r2SCAN on HSE06 geometries predicts that iron substituting for indium (Fe_In) in bixbyite indium(III) oxide (charge +2, spin 3/2, on the In site with 6 O at a mean 2.18 Å, about S6 symmetry, nucleus: In with 6 O at 2.10 to 2.33 Å, 3.33 Å from the atom with the most spin, mean of 6 alike) (remark: the isotropic part lacks core polarization) has an isotropic hyperfine coupling constant a_iso for ¹¹⁵In of 12.2 MHz and a ¹¹⁵In anisotropic HF coupling A_aniso (A∥ = A_iso + 2A_aniso) of 1.87 MHz.

r2SCAN on HSE06 geometries predicts that the vacancy–lithium complex (V_O–Li_Zn) in IGZO (InGaZnO₄) (P2/m, #10) (Ga and Zn ordered in rows, charge 0, spin 1/2, on the O site with 3 In and 1 Zn at a mean 2.12 Å, about Cs symmetry, nucleus: In with 5 O at 2.13 to 2.21 Å, 3.38 Å from the atom with the most spin, mean of 2 alike) (remark: this charge is never the stable one; the isotropic part lacks core polarization) has an isotropic hyperfine coupling constant a_iso for ¹¹⁵In of 946 MHz and a ¹¹⁵In anisotropic HF coupling A_aniso (A∥ = A_iso + 2A_aniso) of 26.3 MHz.

r2SCAN on HSE06 geometries gives oxygen substituting for phosphorus (O_P) in ZB indium(III) phosphide (charge 0, spin 1/2, about Td symmetry, nucleus: In with 4 P at 2.56 to 2.58 Å, 6.38 Å from the atom with the most spin, mean of 12 alike) (remark: the isotropic part lacks core polarization; in a test radical the isotropic part was over 25% off the all-electron value) an isotropic hyperfine coupling constant a_iso for ¹¹⁵In of 84.4 MHz and a ¹¹⁵In anisotropic HF coupling A_aniso (A∥ = A_iso + 2A_aniso) of 2.94 MHz.